{"formula": "a-SiO₂ slab with 4.1 surface OH per nm²", "case": "(1-ethyl-1,4-cyclohexadiene)(ethylbenzene)ruthenium adsorbed on a full inhibitor layer of acetic acid (bound by AcOH + OH* → C2H3O2* + H2O; 3.4 per nm²), 1.45 nm² surface unit cell", "xc": "r2SCAN+rVV10", "remark": "one patch of a glass that a learned potential made; the slab has a lower form", "shortest H–O distance between the molecule and an inhibitor (H in the molecule, O in the inhibitor) [angstrom]": 2.50, "Ru height of the precursor above the pristine layer's top heavy atom [angstrom]": 0.8, "net Bader charge of the adsorbed molecule [e]": 0.02}
{"formula": "bare Ru(0001)", "case": "bis(ethylcyclopentadienyl)ruthenium adsorbed on a full inhibitor layer of trimethoxy(propyl)silane (bound by Si(nPr)(OMe)3 → SiC6H15O3* + ½ H2; 1.9 per nm²), 1.57 nm² cell", "xc": "r2SCAN+rVV10", "shortest H–O distance between the molecule and an inhibitor (H in the molecule, O in the inhibitor) [angstrom]": 2.28, "Ru height of the precursor above the pristine layer's top heavy atom [angstrom]": 2.0, "net Bader charge of the adsorbed molecule [e]": 0.00}